LaRh(001)/GdGaO3(001) Schottky contact
functional: r2SCAN+rVV10 with HSE06 band edges
remark: this method failed a lab check: a barrier's change between two metals on one substrate; 4f levels left out
Schottky barrier to the conduction band: 2.18 eV
Schottky barrier to the valence band: 3.64 eV

Al0.0625Ga0.9375P0.8125Sb0.1875/Ge on GaAs(110)
functional: HSE06 + spin-orbit coupling
valence-band edge of Al0.0625Ga0.9375P0.8125Sb0.1875 above that of Ge: -0.670 eV
calculated band gap of Al0.0625Ga0.9375P0.8125Sb0.1875: 1.616 eV
calculated band gap of Ge: 0.711 eV

Pd(111)/BaO(110) interface
functional: r2SCAN+rVV10
remark: this method failed a lab check: a work of adhesion's change between two substrates
interface separation energy: 1.43 J m⁻²
metal–substrate work of adhesion Wa (not exceeding 2σ_metal): 1.43 J m⁻²
angle of contact: 104 deg

P4/nmm ZrSiSe(001) on C2/c MgGeO3(110)
functional: r2SCAN+rVV10
minimum interfacial distance: 2.96 Å
interface dipole potential: 0.09 eV